Simulation summary

InAl2P2As (100) surface [Imm2], film thickness 8.0 Å / DFT-PBEsol / electron affinity χ 4.21 eV